Computed values

RPBE on rescaled r2SCAN geometries predicts that one nitrogen atom introduced into the amorphous Ta₅₀C₂₅N₂₅ structure (averaged over supercells, no ZPE correction) (remark: not checked against measurements; a most stable site has a host atom moved to another place, and a lower one may have been missed; a cell of the glass isn't fully settled; the settled glass's own saddles weren't calculated, which makes the barrier unsure; leaves out a cell with no converged saddle; exchange with the host's own atoms wasn't searched, and may be easier; for H in metallic glasses such barriers are mostly above the measured ones; a learned potential made the glass) has a diffusion energy barrier of 3.06 eV. TASK on r2SCAN+rVV10 geometries gives MoTe₂ (2H polytype, P63/mmc) containing 5.4×10²⁰ Sb atoms per cm³ on 2.08% of its Te lattice sites (layered bulk crystal, periodic neutral dopants, pristine r2SCAN+rVV10 cell, no SOC) (remark: the same calculation in HSE06 missed its lab check; the sampled k-points may miss some valleys) an energy upshift ΔE of the fundamental absorption edge of 0.009 eV. HSE06 ΔSCF gives a Si atom (bonded to 4 O at 1.57 to 1.78 Å; 1.9 Å from the defect's centre; 5.1 Å into the amorphous SiO2 from the interface) at an O vacancy (charge +2; 5.7 Å into the amorphous SiO2 from the interface) in a stack of amorphous SiO2 on amorphous InGaZnO4 (model 2) (remark: atoms' shifts narrowly missed their lab check; one small model of the interface; atoms move off their sites; the frozen core made Si's shifts 12% too large in test molecules) a Si 2p chemical shift from the average binding energy in the bulk-like region of the amorphous SiO₂ in the absence of the defect of 2.32 eV. r2SCAN with half a core hole predicts that an O atom (neighbours Ga at 1.79 Å (which has 4 O), In at 2.09 Å (6 O); 3.47 Å from the defect) at an O vacancy (charge +2; the missing O was bonded to 1 In, 1 Ga and 1 Zn; nearest metals In at 2.8 Å, Zn at 2.9 Å, Ga at 3.1 Å, In at 3.3 Å and Ga at 3.5 Å) in amorphous multicomponent oxide with In, Ga and Zn cations in a mole ratio of 2:3:1 (remark: such values missed their lab check; a learned potential made the glass; includes a lasting rearrangement of the glass) has an O K-edge absorption onset shift relative to the same atom without the defect of 0.07 eV and an O K-edge XAS spectral centroid relative to that of the same atom in the absence of the defect of 0.18 eV. DD-PBE0 on HSE06 geometries gives Os on Ge's site in rutile GeO2 (P42/mnm) (charge 0, spin 1, about D2h symmetry, nucleus: O with 3 Ge at 1.88 to 1.91 Å, 3.93 Å from the atom with the most spin, mean of 8 alike) a ¹⁷O isotropic hyperfine coupling constant of -1.27 MHz, an electron–nuclear dipolar coupling constant T for ¹⁷O (A∥ = A_iso + 2T) of -0.37 MHz, a ¹⁷O quadrupole coupling constant of 7.99 MHz and a N↑ − N↓ in the atom's Voronoi cell of 0.003 electrons. HISS gives a C substitutional on Si adjacent to a Ge substitutional on Si in quartz (silica) (P3₂21) (total magnetic moment 0 μB for q = 0 and 1 μB for q = -1) (remark: one charge is never the lowest (negative U); from an extrapolated curve; such values missed their lab check) a ΔE_rel at q = -1, initial geometry q = 0 of 2.81 eV. DD-PBE0 on HSE06 geometries gives a P substitutional on Si adjacent to a P substitutional on Si in hafnon (hafnium silicate) (spin-1/2 center with charge +1 and roughly C1 symmetry) (remark: this charge is never the stable one) a spin population summed over all Hf atoms of 0.04 electrons, a spin population summed over all O atoms of 0.47 electrons, a spin population summed over all P atoms of 0.48 electrons and a spin population summed over all Si atoms of 0.01 electrons. r2SCAN gives a substrate-free layer, 4.28 nm thick, parallel to the (010) plane of titanium disilicide (TiSi₂) (Cmcm) (31-atomic-layer slab, both surfaces Si-terminated, unrelaxed spacing of 1.99 Å to the subsurface Ti layer, T = 300 K, transport along [100]) (remark: not checked against measurements) a width-normalised ballistic conductance for a chemical potential shift of -0.2 eV of 23.0 G₀/nm, a width-normalised ballistic conductance for a chemical potential shift of -0.1 eV of 22.2 G₀/nm, a width-normalised ballistic conductance for a chemical potential shift of +0.1 eV of 18.9 G₀/nm and a width-normalised ballistic conductance for a chemical potential shift of +0.2 eV of 18.7 G₀/nm. HSE06 gives a S substitutional on O in monoclinic gallium oxide (charge +3, spin 1/2, on the O site with 3 Ga at a mean 1.91 Å, about C1 symmetry, nucleus: Ga with 5 O at 1.88 to 2.03 Å, 2.92 Å from the atom with the most spin) (remark: this charge is never the stable one) a ⁶⁹Ga quadrupole coupling constant of 21.8 MHz, an electric field gradient asymmetry parameter of 0.57, a N↑ − N↓ in the atom's Voronoi cell of 0.004 electrons, a s-projected spin magnetization within the atom's PAW sphere of -0.001 electrons, a local p-channel spin population (PAW-sphere projection) of -0.001 electrons and a d-orbital spin population in the atom's PAW sphere of 0.001 electrons. r2SCAN on r2SCAN+rVV10 geometries gives a surface O atom (bonded to 2 Hf, and to Si of the adsorbate; 0.1 Å below the adsorbate-free surface's top heavy atom) beside reacted Si(OEt)4 (split into C6H15O3Si (on Hf and O) and C2H5O (on Hf)) on fluorinated m-HfO₂(001) with 7.6 bridging F/nm² (at a coverage of 0.95/nm²) (remark: one of several forms of this termination; the surface is metastable, as it has a lower form; other products may be lower) a Bader atomic charge q(O) in the electronic ground state of -1.48 e and an atoms-in-molecules (AIM) charge on O with the core vacancy present and its charge counted of -0.87 e. PW6B95-D3(BJ)//ωB97X-D3(BJ) gives the gas-phase abstraction Pt(MeCp)(CH3)3 + O → Pt(MeCp)(CH2)(CH3)2 + OH (remark: the same calculation in ωB97M-V missed its lab check on activation energies; the saddle lies below the separated products) an enthalpy barrier at 298 K with respect to the free reactants on the triplet potential energy surface of -15.8 kJ/mol. r2SCAN predicts that ordered Mn-for-Mo substitution (1 per 16 Mo sites) in molybdenum (Mo) (Im3̄m) (Mo₁₅Mn (Pm-3m), neutral cell, [100] uniaxial tension with lateral and shear stresses relaxed) has a dilatation at 1% applied strain in tension of 0.5 %, a dilatation at 2.5% applied strain in tension of 1.2 %, a dilatation at 5% applied strain in tension of 2.3 %, a dilatation at 7.5% applied strain in tension of 3.4 %, a dilatation at 10% applied strain in tension of 4.4 % and a dilatation at 12.5% applied strain in tension of 5.0 %. r2SCAN+rVV10 predicts that a Cl atom (in AlCl2; bonded to Al) of the adsorbed product of the step AlCl3 → AlCl2* + Cl* on bare Ta(110) (coverage 0.81 per nm²) (remark: the product may have lower forms) has an internuclear distance of the chlorine-aluminum bond of 2.10 Å and a z coordinate relative to the highest non-hydrogen atom of the slab without adsorbate of 4.2 Å. ωB97M-V/SMD//B3LYP-D4 predicts that the second intermediate in the aqueous cleavage of the Si-N bond of Si(SiH3)2(NH2)-NHSiH3 (a cluster model of silicon-rich nitride) by OH⁻ (3 further explicit waters, etchant at 1 mol/L, associative path; at this point: adduct) has a WBI of the Si–N bond to the leaving group of 0.76, an intrinsic atomic orbital (IAO) charge on the Si center of 1.11 e, a leaving N atom charge (IAO) of -1.17 e and a Wiberg bond order of the new Si–O bond of 0.75. r2SCAN gives heavily cadmium-doped InAlP₂ (P-4m2) with 12.5% indium-site substitution (1.4×10²¹ cm⁻³) (chemically ordered alloy, periodic neutral impurities, r2SCAN lattice of the undoped host, spin-orbit coupling neglected) (remark: not checked against measurements) a M_rms·V_cell for dopant scattering of holes (q = 0.78 Å⁻¹, states 0.21 eV from E_v) of 77 eV Å³. HSE06 on r2SCAN geometries predicts that wurtzite CdS (P6₃mc) in which I replaces 6.25% of the S atoms, a dopant density of 1.2×10²¹ cm⁻³ (non-SOC calculation, ordered array of charge-neutral dopants, undoped r2SCAN+rVV10 cell parameters) (remark: not checked against measurements) has a Fermi level position above the CBM of 1.382 eV. r2SCAN ΔSCF on HSE06 geometries gives an O atom (bonded to 3 Al at 1.79 to 1.85 Å; 2.5 Å from the defect's centre; 1.0 Å into the amorphous Al2O3 from the interface at the N face (000-1) of GaN) at an N vacancy (charge +3; 0.9 Å into the GaN from the interface at the N face (000-1) of GaN) in a stack of Al2O3 on GaN(0001) (remark: atoms' shifts narrowly missed their lab check; one small model of the interface; the glass has partly ordered) an E_B(O 1s, with defect) − E_B(O 1s, same atom without defect) of 1.62 eV. transition-state theory on PBEsol gives a single Pt adatom on a pseudomorphic Cu monolayer on Pt(111) (remark: not checked against measurements; the added element's arrangement is assumed; the prefactor is assumed, and may be tenfold off; only a scale, as the barrier is under 3 kT) a rate constant k_ex(400 °C) per path for exchange with a surface atom of 7.2e+11 s⁻¹. r2SCAN predicts that an O atom (bonded to 4 Zn; 3.31 Å from the defect) at an O vacancy (charge 0; the missing O was bonded to 1 In and 3 Zn; nearest metals Zn at 1.5 Å, Zn at 2.0 Å, Zn at 2.4 Å, In at 2.5 Å and Zn at 3.1 Å) in a-InZnO (In:Zn = 1:5) (remark: such values missed their lab check; a learned potential made the glass) has a C_Q (e²qQ/h) of ¹⁷O of 2.68 MHz and a quadrupolar asymmetry parameter η_Q of 0.76. RPBE//rev-vdW-DF2 gives CH₃O adsorbed on the (0001) surface of ruthenium precovered with 1.3 cod per nm² (1.59 nm² cell, cod: 1,5-cyclooctadiene) (remark: the same calculation in rev-vdW-DF2 missed its lab check on clean surfaces; the clean surface's cell may differ in width) an E_ads − E_ads(clean surface), positive if weaker of 0.21 eV. r2SCAN+rVV10 predicts that wurtzite Al0.67Sc0.33N with Mg on 2.08% of the cation sites and Si on 2.08% of the cation sites (stress-free, one quasi-random Al30Sc16SiMgN48 cell, uniform polarization reversal through the layered hexagonal structure) has a mean distance moved by the anions relative to the cations of 1.055 Å and a Z* of an anion averaged over its travel of -3.02 e. harmonic transition-state theory on rev-vdW-DF2 predicts that the reaction Rh(acac)(cod)* → Rh(CH3C(O)CHC(CH2)O)(cod)* + H* on Rh(211) precovered with 11.2 H per nm² (1.78 nm² cell, acac: acetylacetonate, cod: 1,5-cyclooctadiene) (remark: this method missed its lab check on clean surfaces' barriers; may be too fast, as any rise to the separated fragments isn't counted) has a log10 of the forward rate constant in s⁻¹ at 200 °C of 7.2, a log10 of the forward rate constant in s⁻¹ at 300 °C of 8.2 and a log10 of the forward rate constant in s⁻¹ at 400 °C of 8.9. r2SCAN gives a Ga atom (with a share of the trapped electrons; neighbours O at 1.89, 1.94 and 2.01 Å; nearest metal Ga at 2.56 Å; 1.5 Å from the defect) at an O vacancy holding one H (charge -1; as H on metal; the missing O was bonded to 3 Ga and 1 Zn; nearest metals Ga at 1.5 Å, Ga at 1.8 Å, Zn at 2.2 Å, Ga at 2.4 Å and Zn at 3.4 Å) in amorphous multicomponent oxide with In, Ga and Zn cations in a mole ratio of 1:4:1 (remark: such values missed their lab check; a learned potential made the glass; it may ionize in a larger cell; metals trap two of the electrons, and in HSE06 such forms are almost never as stable as charge +1) a ⁷¹Ga quadrupolar coupling constant C_Q of 27.0 MHz and a quadrupolar asymmetry parameter η_Q of 0.57. r2SCAN+rVV10 gives Ti_2 on hydroxylated α-Al₂O₃(0001) (15.3 bridging OH nm⁻²) (lowest-energy configuration found, surface reaction allowed) (remark: this method missed its lab check; it reacts with the surface, and a lower structure may well be missing) an energy per atom relative to the bulk metal of 0.11 eV and a binding energy per atom relative to free atoms (positive = bound) of 4.76 eV.